Crystal	Symmetry	System	Theory	Remark	Result
IrRu	Pm-3m	-	HSE12	-	density of states N(E) averaged over approximately EF ± 0.2 eV 0.565 states/eV per atom; spin polarization around the Fermi energy -34.87 %; max. atomic spin moment ms 2.456 μB
LiAs3	C2/m	-	rMGGAC	-	density of states N(E) averaged over approximately EF ± 0.2 eV 0.304 states/eV per atom; average electron speed at the Fermi level 7.887 10⁵ m/s
Mg3Au4Sn	Im-3m	-	hybrid DFT (HSE06)	-	density of states N(E) averaged over approximately EF ± 0.2 eV 0.237 states/eV per atom
SrZr2Pt2	I4/mmm	-	DFT (LDA)	-	density of states N(E) averaged over approximately EF ± 0.2 eV 0.509 states/eV per atom
Hf2Rh6C	Fm-3m	-	hybrid DFT (HSE06)	-	density of states N(E) averaged over approximately EF ± 0.2 eV 0.531 states/eV per atom
B19 NbPt	-	strained +5.4% in shear between [010] and [001]	rSCAN	-	density of states N(E) averaged over approximately EF ± 0.2 eV 0.851 states/eV per atom; average electron speed at the Fermi level 4.112 10⁵ m/s
NbTaS3Te	P3m1	-	HSE06+D3(BJ)	-	density of states N(E) averaged over approximately EF ± 0.2 eV 0.713 states/eV per atom; elastic tensor component C11 147.6 GPa; elastic tensor component C12 93.59 GPa; elastic tensor component C13 13.25 GPa; elastic tensor component C33 87.42 GPa; elastic tensor component C44 -86.91 GPa
HfPbS3Te	P3m1	on the lattice of HfSnS3Te	rVV10	-	density of states N(E) averaged over approximately EF ± 0.2 eV 0.478 states/eV per atom
Pt2Zn4AlSi	P-6m2	-	TASK	-	density of states N(E) averaged over approximately EF ± 0.2 eV 0.127 states/eV per atom
Ag4SnSb	C2/m	-	DFT (PBEsol)	doubtful: the cells may differ in a second way, such as a distortion that only some of them made, so their differences needn't come from the stated change	density of states N(E) averaged over approximately EF ± 0.2 eV 0.252 states/eV per atom; direction-averaged Drude plasma frequency 5.480 eV; direction-averaged resistivity scaling figure of merit (ρ0λ) 16.46 10⁻¹⁶ Ω m²
Ir2PdMg3	Cmmm	-	DFT (PBEsol)	-	density of states N(E) averaged over approximately EF ± 0.2 eV 0.458 states/eV per atom; Hill-averaged shear modulus GH 65.68 GPa; Young's modulus E in the Hill approximation 170.2 GPa; Poisson's ratio from the Hill-averaged bulk and shear moduli 0.296; speed of sound (longitudinal, polycrystalline) 4.645 km/s; S-wave velocity of the polycrystalline material 2.501 km/s
CrC2	P6/mmm	-	OFR2	not the ground state	density of states N(E) averaged over approximately EF ± 0.2 eV 0.375 states/eV per atom; average electron speed at the Fermi level 4.046 10⁵ m/s; spin polarization around the Fermi energy -1.31 %; max. atomic spin moment ms 2.220 μB
BaMgAg2Al	I-4m2	-	SCAN	-	density of states N(E) averaged over approximately EF ± 0.2 eV 0.537 states/eV per atom
TaSi	P-6m2	-	DFT (LDA)	-	density of states N(E) averaged over approximately EF ± 0.2 eV 0.390 states/eV per atom; average electron speed at the Fermi level 6.744 10⁵ m/s
Ni3In2Se2 shandite	-	at p = 4 GPa	DFT (PBEsol)	-	density of states N(E) averaged over approximately EF ± 0.2 eV 0.505 states/eV per atom
WC-type tantalum nitride	-	biaxially strained by -1.5% in the (10-10) plane	r2SCAN+SOC	-	density of states N(E) averaged over approximately EF ± 0.2 eV 0.021 states/eV per atom; ΔE vs. the undeformed cell 13.01 meV/atom; ⟨σ∥⟩ (tension positive) -13.30 GPa